DFT results

## step in which adsorbed cyclo[CH(SiH$_3$)CHCHCHCH] gives up H to the Mo/Si-terminated MoSi$_2$(110) surface of tetragonal MoSi$_2$, leaving cyclo[CH(SiH$_2$)CHCHCHCH]*
harmonic transition-state theory on optB88-vdW//rev-vdW-DF2 results
remark: the same calculation in rev-vdW-DF2 missed its lab check on barriers; an earlier saddle may be higher
base-10 logarithm of the forward reaction rate constant in s⁻¹ at 200 °C: 12.2
base-10 logarithm of the forward reaction rate constant in s⁻¹ at 300 °C: 12.5
base-10 logarithm of the forward reaction rate constant in s⁻¹ at 400 °C: 12.8
log10 of the reverse reaction rate per site in s⁻¹ at unit coverages and 300 °C: 11.4
log10 of the fraction of gas-phase collisions with the surface that lead to reaction at 300 °C: 0.0

## the reaction CHCHCCHCHCHC* → CCHCHCHC* + C2H2* on Pt(111)
harmonic transition-state theory on RPBE//rev-vdW-DF2 results
base-10 logarithm of the forward reaction rate constant in s⁻¹ at 200 °C: 1.3
base-10 logarithm of the forward reaction rate constant in s⁻¹ at 300 °C: 3.5
base-10 logarithm of the forward reaction rate constant in s⁻¹ at 400 °C: 5.1
log10 of the reverse reaction rate per site in s⁻¹ at unit coverages and 300 °C: -1.1

## surface decomposition of CNH* to CN* + H* on the Al termination of Ni$_2$Al$_3$(10-11)
harmonic transition-state theory on RPBE//rev-vdW-DF2 results
base-10 logarithm of the forward reaction rate constant in s⁻¹ at 200 °C: -1.2
base-10 logarithm of the forward reaction rate constant in s⁻¹ at 300 °C: 1.4
base-10 logarithm of the forward reaction rate constant in s⁻¹ at 400 °C: 3.2
log10 of the reverse reaction rate per site in s⁻¹ at unit coverages and 300 °C: -0.9

## surface reaction SiHCl$_3$* → SiCl$_3$* + H* on NiSi (111), Ni/Si-terminated, carrying 1.9 EtCp per nm² beforehand, slab cell with a surface area of 1.54 nm²
harmonic transition-state theory on optB88-vdW//rev-vdW-DF2 results
remark: the same calculation in rev-vdW-DF2 missed its lab check on clean surfaces' barriers; the saddle is mainly another motion than the bond's breaking; may be too fast, as any rise to the separated fragments isn't counted
base-10 logarithm of the forward reaction rate constant in s⁻¹ at 200 °C: 8.4
base-10 logarithm of the forward reaction rate constant in s⁻¹ at 300 °C: 9.0
base-10 logarithm of the forward reaction rate constant in s⁻¹ at 400 °C: 9.5

## reaction SiH3N(CH3)2* → N(CH3)2* + SiH3* on Ni-terminated δ-Ni2Si(100) (axes b < a < c) precovered with 2.9 PF3 per nm², slab cell with a surface area of 1.05 nm²
harmonic transition-state theory on RPBE//rev-vdW-DF2 results
remark: the layer rearranges into a higher form than its reference, and a lower one may exist; an adsorbed state may be short-lived; it may split as it lands; may be too fast, as any rise to the separated fragments isn't counted
base-10 logarithm of the forward reaction rate constant in s⁻¹ at 200 °C: 2.5
base-10 logarithm of the forward reaction rate constant in s⁻¹ at 300 °C: 4.3
base-10 logarithm of the forward reaction rate constant in s⁻¹ at 400 °C: 5.6

## surface reaction AlH$_2$(CH$_3$)_ads → AlH(CH$_3$)_ads + H_ads on RuAl(110), Al/Ru termination
harmonic transition-state theory on r2SCAN+rVV10//rev-vdW-DF2 results
remark: the same calculation in rev-vdW-DF2 missed its lab check on barriers; a bond is so stretched that an adsorbate may be little more than its pieces; the slab's lower magnetic state isn't used
base-10 logarithm of the forward reaction rate constant in s⁻¹ at 200 °C: 12.6
base-10 logarithm of the forward reaction rate constant in s⁻¹ at 300 °C: 12.7
base-10 logarithm of the forward reaction rate constant in s⁻¹ at 400 °C: 12.7

## the reaction Al(CH3CH(CH2)CH3)3Cl* → Al(CH3CH(CH2)CH3)3* + Cl* on Al-terminated NiAl(100)
harmonic transition-state theory on RPBE//rev-vdW-DF2 results
remark: no saddle was found on the path
base-10 logarithm of the forward reaction rate constant in s⁻¹ at 200 °C: 11.9
base-10 logarithm of the forward reaction rate constant in s⁻¹ at 300 °C: 12.4
base-10 logarithm of the forward reaction rate constant in s⁻¹ at 400 °C: 12.7
log10 of the reverse reaction rate per site in s⁻¹ at unit coverages and 300 °C: 11.5

## the reaction CCH2CHCCCHCHC* → CH2CHCCCHCHC* + C* on Ir(100)
harmonic transition-state theory on optB88-vdW//rev-vdW-DF2 results
remark: the same calculation in rev-vdW-DF2 missed its lab check on barriers
base-10 logarithm of the forward reaction rate constant in s⁻¹ at 200 °C: -4.3
base-10 logarithm of the forward reaction rate constant in s⁻¹ at 300 °C: -1.2
base-10 logarithm of the forward reaction rate constant in s⁻¹ at 400 °C: 0.9
log10 of the reverse reaction rate per site in s⁻¹ at unit coverages and 300 °C: -4.5

## O$_3$* → O$_2$* + O* step on the (10-15) facet of Ru precovered with 2.2 TMM per nm², 1.35 nm² cell, tmm: trimethylenemethane
harmonic transition-state theory on RPBE//rev-vdW-DF2 results
remark: an adsorbed state may be short-lived; it may split as it lands; the layer has a lower arrangement that the search missed; the layer rearranges into a higher form than its reference, and a lower one may exist; the search may have missed a lower arrangement of the layer; the barrier may be far too high, as the top wasn't joined to the reactant; no saddle, as the path falls straight to the products; further bonds break past the saddle
base-10 logarithm of the forward reaction rate constant in s⁻¹ at 200 °C: 1.4
base-10 logarithm of the forward reaction rate constant in s⁻¹ at 300 °C: 3.4
base-10 logarithm of the forward reaction rate constant in s⁻¹ at 400 °C: 4.8

## dissociation of adsorbed Al(CH$_3$CH(CH$_2$)CH$_3$)3Br into adsorbed Al(CH$_3$CH(CH$_2$)CH$_3$)3 and adsorbed Br on Al-terminated D0₂₃-ZrAl$_3$(110)
harmonic transition-state theory on RPBE//rev-vdW-DF2 results
remark: no saddle was found on the path; a reactant or product has no intact minimum
base-10 logarithm of the forward reaction rate constant in s⁻¹ at 200 °C: 13.0
base-10 logarithm of the forward reaction rate constant in s⁻¹ at 300 °C: 13.1
base-10 logarithm of the forward reaction rate constant in s⁻¹ at 400 °C: 13.1

## splitting of surface-bound OH into adsorbed hydrogen and oxygen atoms on Si/Ti-terminated Ti$_5$Si$_3$(0001)
harmonic transition-state theory on optB88-vdW//rev-vdW-DF2 results
remark: the same calculation in rev-vdW-DF2 missed its lab check on barriers; the program warned about an electronic state
base-10 logarithm of the forward reaction rate constant in s⁻¹ at 200 °C: 8.6
base-10 logarithm of the forward reaction rate constant in s⁻¹ at 300 °C: 9.4
base-10 logarithm of the forward reaction rate constant in s⁻¹ at 400 °C: 9.9

## decomposition of adsorbed Mo(N(CH$_3$)$_2$)4 to adsorbed Mo(CH$_3$NCH$_2$)(N(CH$_3$)$_2$)3 and adsorbed H on molybdenum (110) precovered with 14.3 aluminum atoms per square nanometer, slab cell with a surface area of 1.75 nm²
harmonic transition-state theory on RPBE//rev-vdW-DF2 results
remark: the barrier may be too high, as the path starts above the reactants' lowest state; may be too fast, as any rise to the separated fragments isn't counted
base-10 logarithm of the forward reaction rate constant in s⁻¹ at 200 °C: 0.1
base-10 logarithm of the forward reaction rate constant in s⁻¹ at 300 °C: 2.3
base-10 logarithm of the forward reaction rate constant in s⁻¹ at 400 °C: 3.8
log10 of the fraction of gas-phase collisions with the surface that lead to reaction at 300 °C: -14.2

## H abstraction from adsorbed SiH$_2$OC(CH$_3$)(CHC(CH$_3$)(O)), giving SiHOC(CH$_3$)(CHC(CH$_3$)(O))* + H*, on Rh(100)
harmonic transition-state theory on rev-vdW-DF2 results
remark: this method missed its lab check on barriers
base-10 logarithm of the forward reaction rate constant in s⁻¹ at 200 °C: 10.5
base-10 logarithm of the forward reaction rate constant in s⁻¹ at 300 °C: 11.0
base-10 logarithm of the forward reaction rate constant in s⁻¹ at 400 °C: 11.4
log10 of the reverse reaction rate per site in s⁻¹ at unit coverages and 300 °C: 1.7

## reaction SiH* → H* + Si* on Si-terminated Mo3Si(110) precovered with 8.9 C per nm², slab cell with a surface area of 1.35 nm²
harmonic transition-state theory on r2SCAN+rVV10//rev-vdW-DF2 results
remark: the same calculation in rev-vdW-DF2 missed its lab check on clean surfaces' barriers; the surface itself rearranges; the layer rearranges into a higher form than its reference, and a lower one may exist; the barrier may be far too high, as the path may not begin at the reactant's lowest pose; may include a further rebuilding of the surface
base-10 logarithm of the forward reaction rate constant in s⁻¹ at 200 °C: 4.7
base-10 logarithm of the forward reaction rate constant in s⁻¹ at 300 °C: 6.2
base-10 logarithm of the forward reaction rate constant in s⁻¹ at 400 °C: 7.2

## surface reaction Mo(NH$_3$)(PF$_3$)$_2$(ads) → Mo(NH$_3$)(PF$_3$)(ads) + PF$_3$(ads) on Mo/N-terminated β-Mo$_2$N(001)
harmonic transition-state theory on RPBE//rev-vdW-DF2 results
remark: the path may rise further; only an estimate, as no saddle converged; further bonds break past the saddle
base-10 logarithm of the forward reaction rate constant in s⁻¹ at 200 °C: 12.2
base-10 logarithm of the forward reaction rate constant in s⁻¹ at 300 °C: 12.3
base-10 logarithm of the forward reaction rate constant in s⁻¹ at 400 °C: 12.3
log10 of the reverse reaction rate per site in s⁻¹ at unit coverages and 300 °C: 12.7

## Al(C$_2$H$_5$)$_3$* dissociation to Al(C$_2$H$_5$)$_2$* + C$_2$H$_5$* on Rh-precovered RhAl(110) (Al/Rh termination, 15.8 Rh adatoms nm⁻²), slab cell with a surface area of 1.01 nm²
harmonic transition-state theory on RPBE//rev-vdW-DF2 results
remark: an adsorbed state may be short-lived; it may split as it lands; may be too fast, as any rise to the separated fragments isn't counted
base-10 logarithm of the forward reaction rate constant in s⁻¹ at 200 °C: 12.1
base-10 logarithm of the forward reaction rate constant in s⁻¹ at 300 °C: 12.2
base-10 logarithm of the forward reaction rate constant in s⁻¹ at 400 °C: 12.3

## surface decomposition of SiBrI$_3$* to SiBrI$_2$* + I* on the Si termination of Mo$_5$Si$_3$(110)
harmonic transition-state theory on r2SCAN+rVV10//rev-vdW-DF2 results
remark: the same calculation in rev-vdW-DF2 missed its lab check on barriers; the barrier may be too low, as DFT didn't follow the whole path
base-10 logarithm of the forward reaction rate constant in s⁻¹ at 200 °C: 8.5
base-10 logarithm of the forward reaction rate constant in s⁻¹ at 300 °C: 9.3
base-10 logarithm of the forward reaction rate constant in s⁻¹ at 400 °C: 9.8
log10 of the reverse reaction rate per site in s⁻¹ at unit coverages and 300 °C: 4.8
log10 of the fraction of gas-phase collisions with the surface that lead to reaction at 300 °C: 0.0

## cleavage of AlI$_3$* into AlI$_2$* + I* on an Al$_3$Ti(110) slab terminated by Al and pre-covered by 3.6 CH$_3$CH(CH$_3$)O per nm², slab cell with a surface area of 1.4 nm²
harmonic transition-state theory on RPBE//rev-vdW-DF2 results
remark: the layer rearranges into a higher form than its reference, and a lower one may exist; an adsorbed state may be short-lived; it may split as it lands; the saddle has no imaginary mode on a rigid slab; may be too fast, as any rise to the separated fragments isn't counted; the reactant is unbound in this method, so this means little
base-10 logarithm of the forward reaction rate constant in s⁻¹ at 200 °C: 13.0
base-10 logarithm of the forward reaction rate constant in s⁻¹ at 300 °C: 12.9
base-10 logarithm of the forward reaction rate constant in s⁻¹ at 400 °C: 12.7

## CoH(PF$_3$)$_4$* fragmentation step giving CoH(PF$_3$)$_3$* + PF$_3$* on a CoSi$_2$(110) slab with an Co/Si mixed termination
harmonic transition-state theory on r2SCAN+rVV10//rev-vdW-DF2 results
remark: the same calculation in rev-vdW-DF2 missed its lab check on barriers
base-10 logarithm of the forward reaction rate constant in s⁻¹ at 200 °C: -3.3
base-10 logarithm of the forward reaction rate constant in s⁻¹ at 300 °C: -0.3
base-10 logarithm of the forward reaction rate constant in s⁻¹ at 400 °C: 1.9
log10 of the reverse reaction rate per site in s⁻¹ at unit coverages and 300 °C: -23.4
log10 of the fraction of gas-phase collisions with the surface that lead to reaction at 300 °C: -12.6

## the reaction HfHCpCl2* → HfHCl2* + (Cp)* on Hf/N-terminated HfN(100)
harmonic transition-state theory on rev-vdW-DF2 results
remark: this method missed its lab check on barriers; DFT didn't follow the whole path
base-10 logarithm of the forward reaction rate constant in s⁻¹ at 200 °C: -1.4
base-10 logarithm of the forward reaction rate constant in s⁻¹ at 300 °C: 1.2
base-10 logarithm of the forward reaction rate constant in s⁻¹ at 400 °C: 3.0
log10 of the reverse reaction rate per site in s⁻¹ at unit coverages and 300 °C: 6.2

## reaction Cu(dmap)2* + H* → Cu(dmap)* + Hdmap* on Al/Cu-terminated θ-CuAl2(101), Hdmap: 1-dimethylamino-2-propanol, dmap: 1-dimethylamino-2-propoxide
harmonic transition-state theory on r2SCAN+rVV10//rev-vdW-DF2 results
remark: the same calculation in rev-vdW-DF2 missed its lab check on barriers; a bond is so stretched that an adsorbate may be little more than its pieces; the barrier may be far too high, as the path may not begin at the reactant's lowest pose; only an estimate, as no saddle converged
log10 of the forward reaction rate per site in s⁻¹ at unit coverages and 200 °C: 4.7
log10 of the forward reaction rate per site in s⁻¹ at unit coverages and 300 °C: 6.1
log10 of the forward reaction rate per site in s⁻¹ at unit coverages and 400 °C: 7.1

## CoH(PF$_3$)$_4$(ad) → Co(PF$_3$)$_4$(ad) + H(ad) on Co/Si-terminated CoSi(100) precovered with 20.5 × 10¹⁴ Co atoms/cm², slab cell with a surface area of 1.56 nm²
harmonic transition-state theory on optB88-vdW//rev-vdW-DF2 results
remark: the same calculation in rev-vdW-DF2 missed its lab check on clean surfaces' barriers; it may split as it lands; may be too fast, as any rise to the separated fragments isn't counted
base-10 logarithm of the forward reaction rate constant in s⁻¹ at 200 °C: 10.4
base-10 logarithm of the forward reaction rate constant in s⁻¹ at 300 °C: 10.8
base-10 logarithm of the forward reaction rate constant in s⁻¹ at 400 °C: 11.1

## reaction Ti(N(CH3)2)2Cl2* → Ti(CH3NCH2)(N(CH3)2)Cl2* + H* on Al-terminated γ-TiAl(110) precovered with 3.7 N(CH3)2 per nm², slab cell with a surface area of 1.37 nm²
harmonic transition-state theory on RPBE//rev-vdW-DF2 results
remark: may include the slab's own magnetism; the program warned about an electronic state; no saddle was found on the path; may be too fast, as any rise to the separated fragments isn't counted; the reactant is unbound in this method, so this means little
base-10 logarithm of the forward reaction rate constant in s⁻¹ at 200 °C: -2.0
base-10 logarithm of the forward reaction rate constant in s⁻¹ at 300 °C: 0.8
base-10 logarithm of the forward reaction rate constant in s⁻¹ at 400 °C: 2.9

## the reaction WBr5* → WBr4* + Br* on Si-terminated tetragonal WSi2(112) precovered with 6.4 Cl per nm², 1.24 nm² cell
harmonic transition-state theory on RPBE//rev-vdW-DF2 results
remark: the surface itself rearranges; the layer rearranges into a higher form than its reference, and a lower one may exist; the layer has a lower arrangement that the search missed; may include a further rebuilding of the surface; may be too fast, as any rise to the separated fragments isn't counted; the reactant is unbound in this method, so this means little
base-10 logarithm of the forward reaction rate constant in s⁻¹ at 200 °C: 12.3
base-10 logarithm of the forward reaction rate constant in s⁻¹ at 300 °C: 12.3
base-10 logarithm of the forward reaction rate constant in s⁻¹ at 400 °C: 12.3

## cleavage of SiH$_4$* into SiH$_3$* + H* on a TaSi$_2$(10-12) slab terminated by Si and pre-covered by 3.9 N(CH$_3$)$_2$ per nm², slab cell with a surface area of 1.53 nm²
harmonic transition-state theory on RPBE//rev-vdW-DF2 results
remark: the layer rearranges into a higher form than its reference, and a lower one may exist; the reactant is unbound in this method, so this means little
base-10 logarithm of the forward reaction rate constant in s⁻¹ at 200 °C: 12.9
base-10 logarithm of the forward reaction rate constant in s⁻¹ at 300 °C: 12.9
base-10 logarithm of the forward reaction rate constant in s⁻¹ at 400 °C: 13.0

## surface reaction CH$_3$C(CH$_2$)NH$_2$* → CH$_2$C(CH$_2$)NH$_2$* + H* over η2-CuAl(001) (Al/Cu termination, b < c < a setting)
harmonic transition-state theory on r2SCAN+rVV10//rev-vdW-DF2 results
remark: the same calculation in rev-vdW-DF2 missed its lab check on barriers
base-10 logarithm of the forward reaction rate constant in s⁻¹ at 200 °C: 1.4
base-10 logarithm of the forward reaction rate constant in s⁻¹ at 300 °C: 3.6
base-10 logarithm of the forward reaction rate constant in s⁻¹ at 400 °C: 5.1
log10 of the reverse reaction rate per site in s⁻¹ at unit coverages and 300 °C: 4.1
log10 of the fraction of gas-phase collisions with the surface that lead to reaction at 300 °C: 0.0

## reaction Ti(CH3)2Cp2* → Ti(cyclo[CCHCHCHCH])(CH3)2(Cp)* + H* on Si-terminated C54-TiSi2(111) precovered with 7.7 CH3 per nm², slab cell with a surface area of 1.82 nm²
harmonic transition-state theory on rev-vdW-DF2 results
remark: this method missed its lab check on clean surfaces' barriers; the surface itself rearranges; may be too fast, as any rise to the separated fragments isn't counted
base-10 logarithm of the forward reaction rate constant in s⁻¹ at 200 °C: -14.9
base-10 logarithm of the forward reaction rate constant in s⁻¹ at 300 °C: -10.1
base-10 logarithm of the forward reaction rate constant in s⁻¹ at 400 °C: -6.8
log10(reaction probability per collision from the gas) at 300 °C, site blocking by the layer ignored: -22.9

## SiF$_2$(ads) → SiF(ads) + F(ads) on HfSi(210) (Si termination, b < c < a setting)
harmonic transition-state theory on rev-vdW-DF2 results
remark: this method missed its lab check on barriers
base-10 logarithm of the forward reaction rate constant in s⁻¹ at 200 °C: 10.1
base-10 logarithm of the forward reaction rate constant in s⁻¹ at 300 °C: 10.6
base-10 logarithm of the forward reaction rate constant in s⁻¹ at 400 °C: 10.9
log10 of the reverse reaction rate per site in s⁻¹ at unit coverages and 300 °C: 10.1
log10 of the fraction of gas-phase collisions with the surface that lead to reaction at 300 °C: 0.0